DFT results

According to RPBE, monoclinic SiO2 (silica) (space group Cc) (at 2 GPa) has an electron band mass of 1.82 m_e. Experimentally, SiO2 (amorphous) has an electron mass of 0.5 m_e (film, tunnelling effective mass, thermally grown thin oxide, Fowler-Nordheim tunnelling).
According to PBEsol, tetragonal Li4Ti2SiGeO10 (space group P-4m2) (biaxial ε_∥ = +1.2%, (001) plane) has an electron band mass of 2.29 m_e.
At the PBE level, rhombohedral LiSbS3 (space group R3c) (remark: doubtful) shows an electron band mass of 0.59 m_e.
At the GFN1-xTB (tight binding) level, trigonal MoWSSe3 (space group P3m1) (+1.5% [0001] uniaxial strain) (remark: doubtful: it relaxed to a cell whose proportions differ from the given one's by over 8%) shows an electron band mass of 0.93 m_e.
According to PBE, cubic BTO (biaxial ε_∥ = -2%, (111) plane) has an electron band mass of 0.58 m_e. As measured, unstrained BaTiO3 (phase not stated) has an electron mass of 10 m_e (smallest effective mass, slightly oxygen-deficient).
According to mBJ, cubic strontium indium vanadium oxide (Sr2InVO6) (space group Fm-3m) (remark: doubtful) has an electron band mass of 3.44 m_e.
At the r2SCAN+rVV10 level, monoclinic ordered W0.5Mo0.5O2 (space group Cm) (at 1 GPa) (remark: doubtful) shows an electron band mass of 0.64 m_e.
According to rev-vdW-DF2, a 2D form of SnSSe (uniaxial strain of +2.25% in the sheet plane, transverse to the shortest primitive vector) has an electron band mass of 0.36 m_e.
According to PBEsol, vacancy-ordered double perovskite K2TiCl6 (space group Fm-3m) (-0.8% uniaxial strain along [110]) (remark: doubtful) has an electron band mass of 2.04 m_e.
According to PBE+D3, K4HF3 (space group P4/mmm) has an electron band mass of 0.67 m_e.
According to PBEsol, tetragonal LaTaO4 (lanthanum tantalate) (space group P-4m2) (same cell size and shape as LuTaO4) has an electron band mass of 0.73 m_e.
At the GFN1-xTB (tight binding) level, tetragonal ZrSi5N8 (space group I-4) shows an electron band mass of 4.14 m_e.